Computed values

With DFT-PBEsol, we obtain for an O interstitial defect in dihafnium silicide (I4/mcm) (remark: not checked against measurements) a formation energy relative to that of O's most stable site (extreme Hf-rich limit, where a native defect costs no energy) of 0.00 eV, a formation energy relative to that of O's most stable site (extreme Si-rich limit, where a native defect costs no energy) of 0.00 eV and a formation energy relative to that of O's most stable site (chemical potentials midway between their two extremes) of 0.00 eV. With one-shot HSE06 on r2SCAN+rVV10 orbitals and geometries, we obtain for a free-standing (101) slab of tetragonal (P42/nmc) Hf₀.₅Zr₀.₅O₂ with 5 cation layers (indexed on a 3.6 × 3.6 × 5.2 Å cell, Hf and Zr in alternate planes, with 2 H2O taken up on each face per 45 Å² cell) (remark: this method missed its lab check; it may have no barrier to the lower form; sensitive to the arrangement of H; only metastable; the k-mesh can miss a band edge) an ionisation energy (from the bulk band edge, face with the higher vacuum level) of 7.99 eV and an ionisation energy (from the bulk band edge, face with the lower vacuum level) of 7.57 eV. With PBEsol on r2SCAN geometries, we obtain for a single Zn interstitial in low-density amorphous SiO₂ (charge +1, Fermi level at mid-gap, mean over cells' lowest sites) (remark: not checked against measurements; the glass is a bond-switching model) a solution energy (against bulk Zn) of 2.51 eV and a solution energy (against a free Zn atom) of 0.93 eV. With DFT-HSE06, we obtain for interstitial hydrogen in amorphous indium gallium zinc oxide (In:Ga:Zn = 2:2:1) (168-atom sample no. 4) (remark: a learned potential made the glass; the activation energy is too high, to judge by measurements) a long-range migration barrier from the deepest site (charge +1) of 1.27 eV. With r2SCAN ΔSCF, we obtain for an O atom (neighbours Ga at 1.87 Å (which has 4 O), Zn at 2.02 Å (4 O), Zn at 2.08 Å (4 O), Zn at 2.31 Å (4 O); 2.75 Å from the defect) at an O vacancy holding one H (charge +1; as H on metal; the missing O was bonded to 2 Ga and 1 Zn; nearest metals Zn at 1.9 Å, Ga at 1.9 Å, Ga at 1.9 Å, Ga at 3.2 Å and Ga at 3.4 Å) in amorphous In-Ga-Zn oxide (In:Ga:Zn = 1:1:4) (remark: not checked against measurements; a learned potential made the glass; without the cell's charged background, about 0.2 eV higher per unit of positive charge) a core-level O 1s binding-energy shift (relative to its element's mean in the defect-free film) of 0.26 eV. Calculations on off-center H on Mo's site in Mo3Si (Pm-3n) with r2SCAN + defect scattering theory (remark: not checked against measurements) yield a residual resistivity in the dilute limit of 19.4 μΩ cm per at.%. Calculations on Pd-substituted Al₃Sc(111) (one Al replaced in the terminating Al/Sc plane) with rev-vdW-DF2 yield a height of Pd above the clean surface's top atoms of -0.43 Å, a displacement of Pd from the lattice site of 0.43 Å, a distance from Pd to the nearest Al of 2.68 Å, a distance from Pd to the nearest Sc of 2.75 Å, a Bader charge of Pd of -1.56 e and a largest displacement of a host atom of 0.09 Å. With RPBE, we obtain for Pt5AgSi (P4/mmm) (remark: not checked against measurements) an electron-phonon coupling constant λ of 0.426, a transport electron-phonon coupling constant λ_tr (along a) of 0.413, a transport electron-phonon coupling constant λ_tr (along c) of 0.441 and a logarithmic average phonon energy ω_log of 10.0 meV. Calculations on the gas-phase reaction MoO2Br2 + B(OH)(OSiH3)2 → MoO2(OB(OSiH3)2)Br + HBr (second reactant: a molecular model of boron's hydroxyl; surface modeled: silica) with PBE0-D3(BJ)//ωB97X-D3(BJ) (remark: not checked against measurements) yield a reaction enthalpy at 298 K of 27.3 kJ/mol. Calculations on layered hexagonal phase of GaN with a scandium cation fraction of 50%, constrained to stay flat (clamped to the wurtzite phase's (0001) plane at +3% biaxial strain, one quasi-random Ga24Sc24N48 cell) with r2SCAN+rVV10 (remark: not checked against measurements) yield a lattice constant a of 3.484 Å and a lattice constant c of 4.551 Å. With DFT-r2SCAN, we obtain for interstitial O in amorphous Ga2O3 (at a site where it rests at charge 0 as a peroxide ion, with O bonded to Ga at 1.93 Å, Ga at 1.95 Å, and O bonded to Ga at 1.93 Å) (remark: a learned potential made the glass; not checked against measurements, and a related check on crystals missed; one site in one model) a transition level above valence band (0/-2) of 1.47 eV. Calculations on P21/c monoclinic Hf₀.₅Zr₀.₅O₂ with cation-site V (12.5%) and anion-site N (6.25%) (stress-free, one quasi-random Hf14Zr14V4O60N4 cell) with r2SCAN+rVV10 (remark: not checked against measurements) yield a shortest edge of the pseudocubic cell of 5.096 Å, a middle edge of the pseudocubic cell of 5.133 Å and a longest edge of the pseudocubic cell of 5.332 Å.